* monoclinic BaGa2HfCl8 (P2/m): r2SCAN+rVV10 shifted to the HSE06 gap refractive index at long wavelengths 1.93, electronic permittivity 3.72, refractive index at 589 nm 2.00, birefringence at long wavelengths 0.131, birefringence at 589 nm 0.175, Abbe number 17
* LaZnAl (Pnma): r2SCAN reflectance (450 nm) 62 %, reflectance (550 nm) 58 %, reflectance (633 nm) 57 %, reflectance (650 nm) 57 %
* monoclinic Ag8SeS2 (C2/m): r2SCAN resistivity times mean free path along worst axis 109 ×10⁻¹⁶ Ω m²
* orthorhombic RbCuScS3 (Cmcm): r2SCAN energy of formation -1.41 eV per atom
* Ba2CuAu3Ga4 (P-4m2): r2SCAN nearest neighbours (Au–Ga) 2.59 Å, nearest neighbours (Cu–Ga) 2.59 Å, nearest neighbours (Ba–Cu) 3.46 Å
* monoclinic HgNp2Cl6 (C2/m): r2SCAN+rVV10 mean Bader basin volume (Hg) 44.0 Å³, mean Bader basin volume (Np) 22.3 Å³, mean Bader basin volume (Cl) 32.8 Å³
* cubic Ti3AgN (Pm-3m): r2SCAN plasma frequency 2.49 eV, rms Fermi velocity 2.69 ×10⁵ m/s, resistivity times mean free path 22.4 ×10⁻¹⁶ Ω m²
* MnSn2 (Fddd), 119Sn Mössbauer spectrum: r2SCAN mean isomer shift against CaSnO3 or SnO2 2.33 mm/s
* tetragonal BaSc2Bi2 (I4/mmm): r2SCAN+rVV10 calculated band gap with spin-orbit coupling 0.00 eV
* monoclinic C10H11BrO (P2_1): r2SCAN+rVV10 energy of formation -0.15 eV per atom
* hexagonal TiNiGa (P-6m2): r2SCAN electrons per atom (filled shells, Ga 4p) 2.6, band centre from the Fermi level (filled shells, Ga 4p) -3.11 eV
* RbLiGe2Cl6 (C2/c): r2SCAN+rVV10 electrons per atom (filled shells, Rb 4p) 6.0, band centre from the valence band top (filled shells, Rb 4p) -9.52 eV, electrons per atom (filled shells, Ge 4s) 1.8, band centre from the valence band top (filled shells, Ge 4s) -5.24 eV, electrons per atom (filled shells, Ge 4p) 1.7, electrons per atom (filled shells, Cl 3p) 5.5